amorphous Al2O3 surface bearing 7.2 OH groups per nm², tricarbonyl(trimethylenemethane)ruthenium adsorbed on a full inhibitor layer of acetylacetone (enol) (bound by Hacac + OH* → C5H7O2* + H2O; 3.6 per nm²), less one molecule per cell,, 1.11 nm² surface unit cell, gas-phase pressure of 10 Pa by transition-state theory on ωB97M-V//r2SCAN+rVV10 (remark: not checked against measurements; one patch of a glass that a learned potential made; the slab has a lower form; with estimated vibrations) -> base-10 logarithm of the equilibrium fractional coverage of the intact adsorbate at 250 °C, without reactions -9.4
a-Si3N4 surface bearing 4.3 NH2 groups and 4.3 NH groups per nm², MoCl5 adsorbed on a full inhibitor layer of HCOOH (bound by HCOOH + NH2* → CHO2* + NH3; 4.3 per nm²), less one molecule per cell,, 1.16 nm² surface unit cell, gas-phase pressure of 10 Pa by transition-state theory on r2SCAN+rVV10 (remark: not checked against measurements; one patch of a glass that a learned potential made; the slab has a lower form; with estimated vibrations) -> base-10 logarithm of the equilibrium fractional coverage of the intact adsorbate at 400 °C, without reactions -4.0
bare W(110) surface, dicarbonyl(methylcyclopentadienyl)(nitrosyl)molybdenum adsorbed on a full inhibitor layer of butanethiol (bound by BuSH → C4H9* + S* + ½ H2; 2.7 per nm²), less one molecule per cell,, 1.48 nm² surface unit cell, gas-phase pressure of 10 Pa by transition-state theory on optB88-vdW//r2SCAN+rVV10 (remark: not checked against measurements; with estimated vibrations) -> base-10 logarithm of the equilibrium fractional coverage of the intact adsorbate at 250 °C, without reactions -3.9
(101) face of α-cristobalite (SiO2) bearing 4.9 chlorine atoms per square nanometer, butanethiol adsorbed, 1.63 nm² surface unit cell, gas-phase pressure of 10 Pa by transition-state theory on ωB97M-V//r2SCAN+rVV10 (remark: not checked against measurements) -> base-10 logarithm of the equilibrium fractional coverage of the intact adsorbate at 250 °C, without reactions -8.9
bare Ru(0001) surface, pentanenitrile adsorbed, 1.01 nm² surface unit cell, gas-phase pressure of 10 Pa by transition-state theory on rev-vdW-DF2//r2SCAN+rVV10 (remark: this method missed its lab check on desorption) -> base-10 logarithm of the equilibrium fractional coverage of the intact adsorbate at 250 °C, without reactions 0.0
amorphous HfO2 surface bearing 6.7 OH groups per nm², HfI4 adsorbed on a full inhibitor layer of acetylacetone (enol) (bound by Hacac + OH* → C5H7O2* + H2O; 3.3 per nm²), 1.19 nm² surface unit cell, gas-phase pressure of 10 Pa by transition-state theory on r2SCAN+rVV10 (remark: not checked against measurements; one patch of a glass that a learned potential made; the adsorbed precursor has a lower state, perhaps behind a barrier; with estimated vibrations) -> base-10 logarithm of the equilibrium fractional coverage of the intact adsorbate at 250 °C, without reactions -9.5
bare Mo(110) surface, butanal adsorbed, 1.12 nm² surface unit cell, gas-phase pressure of 10 Pa by transition-state theory on rev-vdW-DF2//r2SCAN+rVV10 (remark: this method missed its lab check on desorption) -> base-10 logarithm of the equilibrium fractional coverage of the intact adsorbate at 250 °C, without reactions 0.0
bare Cu(111) surface, tricarbonyl(trimethylenemethane)ruthenium adsorbed on a full inhibitor layer of butylamine (bound by BuNH2 → C4H10N* + ½ H2; 6.1 per nm²), less one molecule per cell,, 1.48 nm² surface unit cell, gas-phase pressure of 10 Pa by transition-state theory on r2SCAN+rVV10 (remark: not checked against measurements; with estimated vibrations) -> base-10 logarithm of the equilibrium fractional coverage of the intact adsorbate at 250 °C, without reactions -9.4
clean TiN(100) surface, MoO2Cl2 adsorbed on a full inhibitor layer of bis(dimethylamino)dimethylsilane (bound by SiMe2(NMe2)2 → SiC4H12N* + C2H6N*; 1.1 per nm²), 1.78 nm² surface unit cell, gas-phase pressure of 10 Pa by transition-state theory on optB88-vdW//r2SCAN+rVV10 (remark: not checked against measurements; with estimated vibrations) -> base-10 logarithm of the equilibrium fractional coverage of the intact adsorbate at 400 °C, without reactions 0.0